Simulation summary

| Compound | System | Method | Remark | Valence band maximum below the vacuum level [eV] |
|---|---|---|---|---|
| SnGeSSe | free-standing 2D crystal, εxx = +2%, other strain components zero, x ∥ shortest lattice vector | HSE06@PBE | - | 5.0 |
| SnSiS2Se2 | sheet, +3% biaxial strain in its plane | r²SCAN+D3(BJ) | doubtful | 6.6 |
| HfTe2I2 | free-standing 2D crystal | hybrid DFT (HSE06) | - | 5.8 |
| MoWS4 | free-standing 2D crystal, uniaxial Δa/a0 = -2%, with a the shortest lattice vector | AM05 | - | 5.7 |
| cadmium difluoride | free-standing 2D crystal | DFT (r2SCAN) | - | 9.1 |
| PtSn2S4Se2 | free-standing 2D crystal, biaxially strained in plane by +0.8% | DFT-PBE | - | 6.3 |
| SnGeS2 | free-standing 2D crystal, uniaxial strain of -0.75% in the sheet plane, transverse to the shortest primitive vector | DFT-PBE | - | 4.8 |
| ScGe2SbS5 | free-standing 2D crystal | DFT-PBE | doubtful | 6.6 |
| hafnium(IV) selenide | free-standing 2D crystal | hybrid DFT (HSE06) | - | 6.0 |
| GeS | sheet | DFT-PBEsol | doubtful: it relaxed to a cell whose proportions differ from the given one's by over 8% | 4.6 |
| SnSb2Te4 | free-standing 2D crystal | DFT (r2SCAN) | - | 5.0 |
| germanium(II) selenide | free-standing 2D crystal, biaxially strained in plane by +1.5% | PBEsol+SOC | - | 4.5 |
| HfSSe | free-standing 2D crystal, biaxially strained in plane by +2.4% | DFT (r2SCAN) | - | 6.4 |
| PtHfS2Se2 | free-standing 2D crystal, biaxially strained in plane by +0.8% | DFT-PBEsol | doubtful | 5.8 |
| WSSe | free-standing 2D crystal | HSE06@PBE | doubtful | 5.9 |
| Bi3SbTe6 | free-standing 2D crystal, uniaxial Δa/a0 = +2%, with a the shortest lattice vector | rev-vdW-DF2 | doubtful | 5.4 |
| GeSnS4 | free-standing 2D crystal, fixed GeSnSe4 cell | PBE+D3(BJ) | - | 7.1 |
| ZnSn3O4 | free-standing 2D crystal | DFT-PBE | doubtful | 5.1 |
| In6Se5S | free-standing 2D crystal, uniaxial Δa/a0 = -1%, with a the shortest lattice vector | DFT-PBEsol | doubtful | 6.1 |
| butter of arsenic | free-standing 2D crystal | DFT-PBEsol | - | 7.2 |
| gallium monoselenide | free-standing 2D crystal, εxx = +1.5%, other strain components zero, x ∥ shortest lattice vector | DFT (LDA) | - | 5.8 |
| plumbous oxide | free-standing 2D crystal, uniaxial strain of +1.5% in the sheet plane, transverse to the shortest primitive vector | DFT-PBE | - | 4.5 |
| Bi3AsSe3Te3 | free-standing 2D crystal | DFT (r2SCAN) | doubtful | 5.6 |
| diantimony trisulfide | free-standing 2D crystal, εxx = +4.8%, other strain components zero, x ∥ shortest lattice vector | DFT-PBEsol | - | 5.9 |
| SnPtSe2S2 | sheet, +1.5% biaxial strain in its plane | DFT-PBEsol | - | 5.5 |
| indium(II) telluride | free-standing 2D crystal, fixed InSe cell | HSE06@PBE | - | 5.3 |
| GeSb2Se4 | sheet | HSEsol | doubtful | 5.1 |
| Sn2Ge2P2IBr | free-standing 2D crystal, biaxially strained in plane by +1.5% | DFT-PBEsol | doubtful | 5.4 |
| InSe | sheet, +4.8% biaxial strain in its plane | rSCAN | - | 6.1 |
| InBiS3 | free-standing 2D crystal | DFT (LDA) | - | 6.7 |
| indium tribromide | free-standing 2D crystal | rSCAN | - | 7.7 |
| Mo2Te3S | free-standing 2D crystal, biaxially strained in plane by +4.8% | optB88-vdW | doubtful | 4.7 |